First-principles data

hexagonal cesium chromium osmium oxide CsCr2OsO6 [#193] by r²SCAN => r²SCAN-calculated μ_0M_s 0.00 T
hexagonal iron arsenide Fe3As [#194] by r²SCAN => r²SCAN-calculated μ_0M_s 1.88 T